Simulation summary

C3 Ga2 Hf5 (#166) was studied in DFT (r2SCAN), where its rms atomic displacement of hafnium per Cartesian direction at 0 K equals 0.027 angstrom, its rms atomic displacement of gallium per Cartesian direction at 0 K equals 0.048 angstrom and its rms atomic displacement of carbon per Cartesian direction at 0 K equals 0.051 angstrom.

Within DFT (r2SCAN), Mg1 O5 Ti2 (#15) is found to have an rms atomic displacement of magnesium per Cartesian direction at 0 K of 0.050 angstrom, an rms atomic displacement of titanium per Cartesian direction at 0 K of 0.039 angstrom and an rms atomic displacement of oxygen per Cartesian direction at 0 K of 0.054 angstrom.

H2 O12 S3 Th1 (#2) was studied in DFT (r2SCAN), where its rms atomic displacement of thorium per Cartesian direction at 0 K equals 0.030 angstrom, its rms atomic displacement of hydrogen per Cartesian direction at 0 K equals 0.143 angstrom, its rms atomic displacement of sulfur per Cartesian direction at 0 K equals 0.043 angstrom and its rms atomic displacement of oxygen per Cartesian direction at 0 K equals 0.067 angstrom.

ordered FeSe1.5S0.5 (#6) was studied in DFT (r2SCAN), where its rms atomic displacement of iron per Cartesian direction at 0 K equals 0.036 angstrom, its rms atomic displacement of selenium per Cartesian direction at 0 K equals 0.034 angstrom and its rms atomic displacement of sulfur per Cartesian direction at 0 K equals 0.043 angstrom.